compound & symmetry & system & theory & remark & result \\
\hline
Au1 Cu2 La1 & - & film with its surfaces parallel to the (11$\bar{2}$0) planes, around 9 Å in thickness, indices relative to the ordered structure's axes & DFT-PBEsol & - & unit cell dimension a 5.510 angstrom; b-axis length 7.429 angstrom; mean NN distance 2.623 angstrom; geometric thickness (center to center of the outermost atoms) 6.451 angstrom \\
Ca3 Mg1 Pd8 & Cm, monoclinic & neutral point defect C$_\text{i}$, 36-atom supercell & DFT-r2SCAN & - & density of electronic states g(E) within roughly 0.4 eV on either side of the Fermi level 0.473 states/eV per atom \\
MnFe2Co & P-6m2 & (11-20) surface, 6.1 Å film & DFT-r2SCAN & - & density of electronic states g(E) within roughly 0.2 eV on either side of the Fermi level 0.731 states/eV per atom; spin polarization near the Fermi level -59.57 %; maximum site-projected spin moment 4.205 μB \\
Mo4 Zr1 & I4/m, tetragonal & - & DFT-HSE06 & - & density of electronic states g(E) within roughly 0.2 eV on either side of the Fermi level 0.446 states/eV per atom \\
Fe1 Pt3 Si4 Y2 & C222, orthorhombic & point defect In$_\text{Si}$ (site 1 of 3), 1 out of 12 & DFT-r2SCAN & doubtful: the average over energy may be far from the value at the Fermi level itself, and can even change the other way & density of electronic states g(E) within roughly 0.4 eV on either side of the Fermi level 0.387 states/eV per atom \\
YCo2SiP & I4mm & Ni substituting for Co, 1 in 10 & DFT-PBEsol & - & unit cell dimension a 3.810 angstrom; cell length c 9.481 angstrom; doped-site bond distance d$_{avg}$, averaged over the 4 nearest neighbours 2.261 angstrom; volumetric strain based on volume per atom 0.542 % \\
Mo3 Rh1 & Pm$\bar{3}$n, cubic & - & BLYP & - & density of electronic states g(E) within roughly 0.4 eV on either side of the Fermi level 1.215 states/eV per atom \\
Mn2 Ni1 O8 & - & point defect Ru$_\text{Mn}$ in a sheet, 1 out of 6 & DFT-PBEsol & doubtful & vacuum work function 7.38 eV \\
Sn2Si3Ge2C & Pm & - & PET-OMat-S (machine-learned potential) & - & K$_{0}$ 69 GPa \\
Mn1 O6 Sr1 Te1 & P312, trigonal & - & DFT-r2SCAN & - & orientationally averaged effective hole mass (harmonic average) 2.806 m_0; maximum site-projected spin moment 2.636 μB \\
As2 Co1 Mo1 (10$\bar{1}$0) surface & P6$_{3}$/mmc, hexagonal & 14.8 Å thin film & DFT-r2SCAN & - & surface energy σ 1.68 J m-2 \\
Ag1 C1 N1 O1 & P2$_{1}$/m, monoclinic & - & DFT-HSE06 & - & calculated largest E$_{g}$ near the Fermi energy 4.473 eV; calculated E$_{gap}$ (HOMO-LUMO) 4.473 eV \\
V2Ni3 & Cmcm & - & MACE-MPA-0 (machine-learned potential) & - & Hill shear modulus 70.11 GPa; Hill Young's modulus E$_{H}$ 186.2 GPa; polycrystalline Poisson's ratio ν (Hill average) 0.328; longitudinal sound speed in the polycrystalline material 5.902 km/s; transverse elastic wave velocity in the polycrystal 2.989 km/s; elastic Debye temperature θ$_{D}$ 438.6 K \\
Nb5 O1 Se1 & Cmmm, orthorhombic & - & rVV10 & - & E$_{f}$ -0.68 eV/atom \\
Ni2 Y3 Zn1 & P4/mmm, tetragonal & neutral point defect H$_\text{i}$, 24-atom cell, chemical potentials of the pure elements & DFT (LDA) & doubtful: it includes the strain energy of another functional's geometry & E$_{f}$ -0.81 eV \\
Pb2 Se5 Sn8 Te5 & P1, triclinic & neutral point defect v$_\text{Te}$ (site 3 of 5), 40-atom cell, chemical potentials of the pure elements & DFT-HSE06 & doubtful: it includes the strain energy of another functional's geometry & E$_{f}$ 1.82 eV \\
Sb2 Se2 Te1 & R3m, rhombohedral & point defect Ga$_\text{Sb}$ (next to 6 Se), 1 out of 14 & r²SCAN+rVV10 & - & ΔE$_{sub}$ -0.32 eV \\
Cu1 Ga2 Ru1 (110) surface & P4/mmm, tetragonal & 4.4 Å thin film & LDA (VWN) & doubtful: it includes the strain energy of another functional's geometry & surface energy σ 1.58 J m-2 \\
β1-K2ThF6 & - & O atom occupying a F lattice site (10-fold site), x_O = 16.7% & B1WC & - & calculated largest E$_{g}$ near the Fermi energy 4.085 eV; calculated E$_{gap}$ (HOMO-LUMO) 3.093 eV; total spin magnetic moment of the cell 1 μB; maximum site-projected spin moment 0.735 μB \\
Cu1 Rh1 Ti1 (110) surface & I4mm, tetragonal & 6.7 Å thin film & DFT-HSE06 & - & density of electronic states g(E) within roughly 0.2 eV on either side of the Fermi level 0.491 states/eV per atom \\
GeSSe & - & As substituting for Se in a sheet, 12.5% As & optB88-vdW & doubtful & vacuum work function 4.22 eV \\
Cd2 Pb4 S1 Se1 Sn6 Te10 & P1, triclinic & - & DFT-PBEsol & - & theoretical density 7.266 g/cm3; mean NN distance 2.980 angstrom; unit cell dimension a 8.761 angstrom; b-axis length 9.760 angstrom; cell length c 9.892 angstrom; mean Se–neighbor distance (6 nearest neighbors) 3.009 angstrom \\
Tl2Se5 & C2/m & (010) surface, 12.3 Å film & BEEF-vdW & - & ionization potential (IP) 4.81 eV \\
MnFe3Ni & R3m & - & DFT-PBEsol & doubtful & mean atomic volume 10.2 A^3/atom \\